DFT results

gas-phase reaction CH3NC(CH3)NCH2 → CH3C(N)NCH2 + CH3; a collision-limit estimate on ωB97M-V//PBE0-D3(BJ) with Lindemann falloff (remark: not checked against measurements); log10 of an upper bound on the rate constant in s⁻¹ (300 °C, in 100 Pa of N2) -10.2
gas-phase reaction Zr(N(CH3)2)4 → Zr(N(CH3)2)3 + N(CH3)2; a collision-limit estimate on ωB97M-V//PBE0-D3(BJ) with Lindemann falloff (remark: not checked against measurements); log10 of an upper bound on the rate constant in s⁻¹ (300 °C, in 100 Pa of N2) -14.6